1. tetragonal Rb2AsOF5 (space group I4mm, tetragonal), (110) plane strained biaxially by +1%: r²SCAN (remark: without LO-TO splitting) highest optical phonon frequency at Γ 872 cm-1
2. monoclinic La4Se3SPo2 (space group Cm, monoclinic): r²SCAN enthalpy of formation -2.13 eV/atom
3. orthorhombic NiZnSrSi2N (space group F222, orthorhombic): r²SCAN average DOS within approximately ±0.4 eV of the Fermi level 0.320 states/eV per atom, maximum zone-centre vibrational frequency of the computational cell 971.4 cm-1, ΔE_mix vs. I4/mmm SrNi2Si2N and I4/mmm SrZn2Si2N 21.7 meV atom⁻¹
4. rhombohedral ordered LaTe0.5S0.5 (space group R3m, rhombohedral), with the lattice vectors of Y2TeS: TM average DOS within approximately ±0.2 eV of the Fermi level 0.184 states/eV per atom, average electron speed at the Fermi level 3.571 10⁵ m/s
5. monoclinic Mg7CaSeSTe6 (space group Pm, monoclinic): HSE computed bandgap 3.12 eV
6. tetragonal GaMnSi (space group I4/mmm, tetragonal), (001) plane strained biaxially by +1%: r²SCAN (remark: without LO-TO splitting) highest optical phonon frequency at Γ 476 cm-1
7. trigonal Zn4Hg2SeTe5 (space group P3m1, trigonal): Stillinger-Weber (force field) bulk modulus K 50 GPa
8. ZrRuAl2 (space group F-43m): PET-OMAD-S (machine-learned potential) V/N 15.8 Å3/atom
9. tetragonal ordered HgSe0.2Te0.8 (space group I-4m2, tetragonal), with the lattice vectors of Cd5SeTe4: MGGAC computed bandgap 0.37 eV
10. W2V2SSe7 (space group P3m1): HSE (remark: doubtful: it includes the strain energy of another functional's geometry) enthalpy of formation -0.77 eV/atom
11. tetragonal Fe2Mn4GeSi (space group P-4m2, tetragonal), under 16 GPa pressure: PET-OMat-S (machine-learned potential) softest optical mode frequency at q = 0 (negative if unstable) 162.7 cm-1
12. tetragonal Ir2MnTa (space group P4/mmm, tetragonal): r²SCAN (remark: doubtful: it relaxed to a cell whose proportions differ from the given one's by over 8%) V/N 14.9 Å3/atom
13. tetragonal AlInAg2Pd2Zr2 (space group P-4m2, tetragonal): HSE12s+SOC computed bandgap 0.00 eV
14. MgLaSn (space group P63/mmc): HSE softest optical mode frequency at q = 0 (negative if unstable) 62.87 cm-1
15. hexagonal MoN2 (space group P6_3/mmc, hexagonal): PBEsol+DMFT largest screened d-shell local moment in the paramagnetic phase 0.000 Bohr magnetons, maximum instantaneous local moment of a d shell 1.665 Bohr magnetons
16. tiemannite (HgSe), uniaxially strained by -0.5% along [111]: Stillinger-Weber (force field) E_strain 0.131 meV atom⁻¹, stress along the uniaxial loading direction (positive for tension) -0.297 GPa
17. cubic GaPtHfLi (space group F-43m, cubic): r²SCAN enthalpy of formation -0.92 eV/atom
18. monoclinic NbWTa2C2 (space group Pm, monoclinic): LDA (remark: doubtful: it includes the strain energy of another functional's geometry) enthalpy of formation -0.48 eV/atom
19. Li2TaNbSe6 (space group R3): HSE V/N 22.1 Å3/atom
20. HfTaNi6 (space group P-6m2): AM05 V/N 12.1 Å3/atom
21. orthorhombic ZnLiCl3 (space group Cmc2_1, orthorhombic): RS-DDH computed minimum direct band gap 7.157 eV
22. orthorhombic MgK2H3F (space group Immm, orthorhombic), under 3 GPa pressure: r²SCAN V/N 14.2 Å3/atom
23. tetragonal Zn2PSe4 (space group I-42m, tetragonal): r²SCAN crystallographic density Dx 4.762 g/cm^3, average distance from each atom to its closest neighbor 2.400 Å, length of lattice vector a 5.630 Å, c-axis length 10.51 Å, mean distance between the zinc site and the 4 closest atoms 2.458 Å
24. Pb2VO4 (space group I4/mmm): PBEsol+DMFT largest screened d-shell local moment in the paramagnetic phase 0.721 Bohr magnetons, maximum instantaneous local moment of a d shell 1.594 Bohr magnetons, quasiparticle mass renormalisation 2.138